A (121) slab of Mg1 O7 Ti3 (P-1, triclinic) was studied in r2SCAN meta-GGA, where its surface formation energy equals 1.0 J/m².
Within r2SCAN meta-GGA, a neutral missing N atom (v_N) in Ca1 N2 Zr1 (C2/c, monoclinic) (in the nitrogen-rich limit) is found to have a defect formation energy of 2.6 eV.